Task: estimate the PBEsol result for a neutral Zr vacancy (next to 3 C and 3 N) in Zr3CN (No. 160) (35-atom cell, from the pure elements).
Answer: formation energy 5.9 eV

Task: estimate the PBEsol result for neutral antisite W on the Pt sublattice in WCoPt (No. 44) (27-atom cell, from the pure elements).
Answer: formation energy 1.2 eV

Q: What does optPBE-vdW give for neutral H in an interstitial position in LaIrCu (No. 12) (36-atom cell, from the pure elements) (remark: doubtful: it includes the strain energy of another functional's geometry)?
A: The formation energy is 0.4 eV.

Q: What does HSE06 give for neutral antisite Zn on the Mo sublattice in Mo2Zn9Al3 (No. 164) (42-atom cell, from the pure elements) (remark: doubtful: it includes the strain energy of another functional's geometry)?
A: The formation energy is 2.5 eV.

Q: What does rev-vdW-DF2 give for neutral Ag in an interstitial position in BaSi2 (No. 212) (48-atom cell, Ba-rich) (remark: doubtful: it includes the strain energy of another functional's geometry)?
A: The formation energy is 2.2 eV.

Task: estimate the r²SCAN result for a neutral Ni vacancy (site 1 of 4) in ScNi8Au3 (No. 160) (36-atom cell, from the pure elements) (remark: doubtful: it includes the strain energy of another functional's geometry).
Answer: formation energy 0.0 eV

Q: What does LDA give for neutral antisite Pb on the S sublattice (site 1 of 3) in ordered PbS0.875Se0.125 (No. 65) (32-atom cell, from the pure elements) (remark: doubtful: it includes the strain energy of another functional's geometry)?
A: The formation energy is 3.0 eV.

Task: estimate the r²SCAN result for a neutral Te vacancy (site 3 of 4) in ordered Mg0.25Cd0.75Se0.5Te0.5 (No. 156) (48-atom cell, from the pure elements).
Answer: formation energy 3.8 eV

Task: estimate the HSE06 result for neutral antisite Pt on the Zn sublattice in Pt3Pd3Zn (No. 176) (28-atom cell, from the pure elements) (remark: doubtful: it includes the strain energy of another functional's geometry).
Answer: formation energy 1.6 eV

Task: estimate the r²SCAN result for neutral antisite Ni on the Ge sublattice (site 2 of 3) in Ca2Ni3GaGe4 (No. 115) (30-atom cell, from the pure elements).
Answer: formation energy 0.8 eV

Task: estimate the r²SCAN+rVV10 result for a neutral Mg vacancy in Mg2Pt6B (No. 123) (36-atom cell, from the pure elements).
Answer: formation energy 3.7 eV

Q: What does SG4 give for a neutral Si vacancy (3-fold site) in LaPtSi2 (No. 63) (32-atom cell, from the pure elements) (remark: doubtful: it includes the strain energy of another functional's geometry)?
A: The formation energy is 2.2 eV.

Q: What does LDA give for a neutral Bi vacancy in Au2Ag2SnBi (No. 107) (30-atom cell, from the pure elements) (remark: doubtful: it includes the strain energy of another functional's geometry)?
A: The formation energy is 2.0 eV.

Q: What does BEEF-vdW give for a neutral Ti vacancy (site 2 of 3) in Ti5TaN6 (No. 12) (36-atom cell, from the pure elements) (remark: doubtful: it includes the strain energy of another functional's geometry)?
A: The formation energy is 2.3 eV.

Q: What does HSE06 give for a neutral Ru vacancy in Ru4Ir5 (No. 139) (27-atom cell, Ru-rich) (remark: doubtful: it includes the strain energy of another functional's geometry)?
A: The formation energy is 3.0 eV.

Q: What does LDA give for a neutral In vacancy in Ni4CuIn (F-43m) (24-atom cell, from the pure elements) (remark: not the ground state; doubtful: it includes the strain energy of another functional's geometry)?
A: The formation energy is 3.4 eV.